| crystal | symmetry | system | method | remark | result |
|---|---|---|---|---|---|
| CoAuCuBi3 | P-3m1, no. 164 | -2.4% biaxial strain in the (11-20) plane, other dimensions held | DFT-r2SCAN | - | nearest-neighbor distance averaged over all atoms 2.636 Å; shortest bond length from Co to its first coordination sphere 2.484 Å; largest Co–ligand distance in the first coordination shell 2.742 Å |
| Cu3Ag | Pmmn, no. 59 | on the lattice of Cu3In | DFT-r2SCAN | - | nearest-neighbor distance averaged over all atoms 2.600 Å; average distance from the Ag site to its 12 nearest neighbors 2.718 Å |
| Ta3Ru4Cu | Pmmm | +2% uniaxial strain along [001], other dimensions held | DFT-r2SCAN | - | nearest-neighbor distance averaged over all atoms 2.646 Å; shortest bond length from Ta to its first coordination sphere 2.580 Å; largest Ta–ligand distance in the first coordination shell 3.232 Å |
| LiCdCl3 | Cmc21 | on the lattice of LiZnCl3 | r2SCAN+D3(BJ) | - | nearest-neighbor distance averaged over all atoms 2.398 Å; average distance from the Cd site to its 4 nearest neighbors 2.456 Å |
| Sn2WMoSe8 | P3m1 | on the lattice of Sn2WMoS8 | r2SCAN+rVV10 | doubtful: two programs disagree under rev-vdW-DF2 | nearest-neighbor distance averaged over all atoms 2.592 Å; average distance from the Se site to its 3 nearest neighbors 2.594 Å |
| NaCaIrH6 | P4/nmm, no. 129 | +1.6% biaxial strain in the (001) plane, other dimensions held | DFT-HSE06 | - | nearest-neighbor distance averaged over all atoms 1.872 Å; shortest bond length from Ca to its first coordination sphere 2.533 Å; largest Ca–ligand distance in the first coordination shell 2.613 Å |
| Ba3SrMn2O6 | C2 | on the lattice of Ba3SrCu2O6 | DFT-r2SCAN | - | nearest-neighbor distance averaged over all atoms 2.174 Å; average distance from the Mn site to its 4 nearest neighbors 1.993 Å |
| TaCo4Ge6 | I-42m, no. 121 | on the lattice of HfCo4Ge6 | DFT-r2SCAN | - | nearest-neighbor distance averaged over all atoms 2.334 Å; average distance from the Ta site to its 16 nearest neighbors 3.027 Å |
| Pd8Al | C2/m | on the lattice of Au8Al | DFT-PBEsol | - | nearest-neighbor distance averaged over all atoms 2.816 Å; average distance from the Pd site to its 12 nearest neighbors 2.892 Å |
| Fe3N8 | R-3m, no. 166 | spins 120° order | DFT-PBEsol | - | nearest-neighbor distance averaged over all atoms 1.434 Å |
| Mg4La2AuAg | Amm2, no. 38 | +3.6% biaxial strain in the (010) plane, other dimensions held | DFT-r2SCAN | - | nearest-neighbor distance averaged over all atoms 2.940 Å; shortest bond length from Ag to its first coordination sphere 2.868 Å; largest Ag–ligand distance in the first coordination shell 3.328 Å |
| CoCu4 | P42/m, no. 84 | on the lattice of PdCu4 | DFT-PBEsol | - | nearest-neighbor distance averaged over all atoms 2.499 Å; average distance from the Co site to its 12 nearest neighbors 2.568 Å |
| V2MoO6 | P-31m, no. 162 | +3.6% biaxial strain in the (0001) plane, other dimensions held | DFT-r2SCAN | - | nearest-neighbor distance averaged over all atoms 2.003 Å; shortest bond length from Mo to its first coordination sphere 2.011 Å; largest Mo–ligand distance in the first coordination shell 2.011 Å |
| AlB2-type manganese diboride | - | +3.38% shear strain between [1-100] and [0001] | DFT-r2SCAN | - | nearest-neighbor distance averaged over all atoms 1.911 Å; shortest bond length from Mn to its first coordination sphere 2.262 Å; largest Mn–ligand distance in the first coordination shell 2.339 Å |
| AuInBrI3 | P1, no. 1 | on the lattice of AuGaBrI3 | rVV10 | - | nearest-neighbor distance averaged over all atoms 2.669 Å; average distance from the In site to its 4 nearest neighbors 2.739 Å |
| BaSc2FeO6 | R-3, no. 148 | +0.75% shear strain between [0001] and [1-100] | DFT-PBEsol | - | nearest-neighbor distance averaged over all atoms 1.997 Å; shortest bond length from O to its first coordination sphere 1.879 Å; largest O–ligand distance in the first coordination shell 2.198 Å |
| Y3CoScS7 | P63, no. 173 | on the lattice of Y3CoAlS7 | DFT-PBEsol | - | nearest-neighbor distance averaged over all atoms 2.432 Å; average distance from the Sc site to its 4 nearest neighbors 2.372 Å |
| In5GaN2As4 | Cm, no. 8 | -3% biaxial strain in the (010) plane, other dimensions held | DFT-r2SCAN | - | nearest-neighbor distance averaged over all atoms 2.288 Å; shortest bond length from As to its first coordination sphere 2.467 Å; largest As–ligand distance in the first coordination shell 2.733 Å |
| Cd4SnSe5 | I4/mmm, no. 139 | +1.5% uniaxial strain along [110], other dimensions held | DFT-r2SCAN | - | nearest-neighbor distance averaged over all atoms 2.830 Å; shortest bond length from Cd to its first coordination sphere 2.812 Å; largest Cd–ligand distance in the first coordination shell 2.942 Å |
| HgCdTe2 | P63mc, no. 186 | on the lattice of HgZnTe2 | DFT-PBEsol | - | nearest-neighbor distance averaged over all atoms 2.723 Å; average distance from the Cd site to its 4 nearest neighbors 2.720 Å |
| CuCr4AlSe8 | F-43m, no. 216 | +2% uniaxial strain along [110], other dimensions held | DFT-PBEsol | - | nearest-neighbor distance averaged over all atoms 2.438 Å; shortest bond length from Al to its first coordination sphere 2.426 Å; largest Al–ligand distance in the first coordination shell 2.438 Å |
| Hf2Ni2GaBi | P-4m2 | on the lattice of Hf2Pt2GaBi | DFT-r2SCAN | - | nearest-neighbor distance averaged over all atoms 2.724 Å; average distance from the Ni site to its 8 nearest neighbors 2.731 Å |
| NaMnPO5 | P-1, no. 2 | +3% shear strain between [001] and [010] | DFT-r2SCAN | - | nearest-neighbor distance averaged over all atoms 1.687 Å; shortest bond length from P to its first coordination sphere 1.539 Å; largest P–ligand distance in the first coordination shell 1.544 Å |
| Fe4CoPd2Ni | I4/mmm, no. 139 | +2.4% biaxial strain in the (001) plane, other dimensions held | DFT-PBEsol | - | nearest-neighbor distance averaged over all atoms 2.602 Å; shortest bond length from Pd to its first coordination sphere 2.602 Å; largest Pd–ligand distance in the first coordination shell 2.636 Å |